DFT results

According to r2SCAN+rVV10, OH adsorbate on Si(111) with a complete Si–CH3 termination layer (coverage 0.87 × 10¹⁴ cm⁻², molecular state) (remark: a bond of the surface opens) has a shortest O-Si bond length between adsorbate and surface of 1.70 Å and a largest O-H bond length change upon adsorption of -0.008 Å. According to vdW-DF2, tBuOH adsorbed on bare NiSi(010), in the setting Pnma, whose b is the shortest axis (coverage 0.89 × 10¹⁴ cm⁻², molecular state) (remark: the thin slab distorts; the surface is metastable, as it has a lower form) has a shortest O-Si bond length between adsorbate and surface of 1.94 Å. At the r2SCAN+rVV10 level, OH adsorbed on Si0.5Ge0.5(100)-(2×1), with one Cl on each dimer atom (coverage 0.82 per nm², intact) (remark: one random arrangement of the alloy; a bond of the surface opens) shows a shortest O-Si bond length between adsorbate and surface of 1.63 Å, a shortest O-H···Cl hydrogen bond length, from adsorbate H to acceptor Cl of 2.23 Å and a largest O-H bond length change upon adsorption of -0.003 Å. According to rev-vdW-DF2, adsorbed SiO on Si-terminated tetragonal MoSi2(112) (remark: the surface itself rearranges) has a minimum adsorbate–surface O–Si distance of 1.67 Å, a d_min(Si_ads-Si_surf) of 2.64 Å, a minimum adsorbate–surface Si–Mo distance of 3.11 Å and a d(O–Si) in the adsorbate of 1.74 Å.